Calculated properties

| formula | system | functional | remark | result |
|---|---|---|---|---|
| a-SiO2 surface at a coverage of 4.1 OH/nm² | band of the O-H stretch of hydrogen-bonded OH bonded to Si (the lower in wavenumber of 2 such; one mode per cell) at the reacting site before the step O-H* + SiMe2(NMe2)2 → O-SiMe(NMe2)2* + CH4, 1.5 nm² cell | DFT (PBEsol) | such values missed their lab check in r2SCAN+rVV10; one small patch, and a learned potential made the glass | harmonic normal-mode frequency 3166 cm⁻¹ |
| diamond cubic elemental silicon | fluorine interstitial paired with aluminum at a substitutional site (F(i)–Al(Si)), charge 0, C1 symmetry, local vibrational mode: the only one, an asymmetric Si-F-Al stretch | PBEsol at r²SCAN's lattice | - | harmonic vibrational frequency (64-site supercell, single k-point) 650 cm⁻¹ |
| pristine α-Al2O3(0001) | band of the antisymmetric C-H stretch of CH3 bonded to Si (the lower in wavenumber of 2 such; 2 modes per cell) at the reacting site after the step SiMe3(NMe2) → SiMe3* + NMe2*, 1.4 nm² cell | DFT (PBEsol) | such values missed their lab check in r2SCAN+rVV10; the product may have lower forms | harmonic vibrational frequency (intensity-weighted average) 3035 cm⁻¹ |
| gaseous Hf(O)H2⁻ | doublet, anion of: dihydridooxohafnium | ωB97X-D3(BJ) | - | mode 1 harmonic frequency (6 modes sorted low to high) 399 cm⁻¹; mode 2 harmonic frequency (6 modes sorted low to high) 476 cm⁻¹; mode 3 harmonic frequency (6 modes sorted low to high) 552 cm⁻¹; mode 4 harmonic frequency (6 modes sorted low to high) 892 cm⁻¹; mode 5 harmonic frequency (6 modes sorted low to high) 1331 cm⁻¹; mode 6 harmonic frequency (6 modes sorted low to high) 1494 cm⁻¹ |
| (0001)-oriented β-Si3N4 with 6.0 NH2 and 6.0 NH surface species per nm² | band of the rock of CH3 bonded to Si (the highest in wavenumber of 3 such; 2 modes per cell) at the reacting site after the step N-H* + SiMe3Cl → N-SiMe2Cl* + CH4, 1.5 nm² cell | HSE06-D3(BJ) | such values missed their lab check in r2SCAN+rVV10; the product may have lower forms | harmonic vibrational frequency (intensity-weighted average) 850 cm⁻¹ |
| hydroxylated monoclinic HfO2(-111) slab carrying 2.3 bridging and 2.3 terminal OH groups per square nanometer | band of the Hf-Cl stretch of Cl bonded to two Hf (one mode per cell) at the reacting site after the step O-H* + O-HfCl3* → (O)2HfCl2* + HCl (earlier: HfCl4 binds at O-H and loses Cl as HCl), 1.3 nm² cell | rev-vdW-DF2 | such values missed their lab check in r2SCAN+rVV10; the product may have lower forms | harmonic normal-mode frequency 343 cm⁻¹ |
| AlN(10-10), with one NH2 on each top Al and one H on each top N | band of the bend of NH bonded to three Al (the higher in wavenumber of 2 such; one mode per cell) at the reacting site before the step N-H* + Hf(NEtMe)4 → N-Hf(NEtMe)3* + HNEtMe, 0.9 nm² cell | rev-vdW-DF2 | - | harmonic normal-mode frequency 990 cm⁻¹ |
| baddeleyite (zirconium(IV) oxide) | hydrogen interstitial paired with substitutional carbon on the oxygen site (H(i)–C(O)), charge +3, at a 3-fold site of O, C1 symmetry, local vibrational mode: the 3rd highest of 5, a bend or wag of H across its bond to C | r2SCAN meta-GGA | - | mode frequency (harmonic) 1157 cm⁻¹; ω_harm (¹²C → ¹³C at the defect's C) 1149 cm⁻¹; ¹⁸O-labelled mode wavenumber in the harmonic approximation (label replacing one ¹⁶O at 1.46 Å from the C of the defect) 1153 cm⁻¹ |